First-principles data

[r²SCAN+rVV10] K3Mn5Al2O14 in Cm: bulk modulus B = 85 GPa
[DFT-r2SCAN] K8Ru4Nb3SbO24 in Pm-3m: bulk modulus B = 188 GPa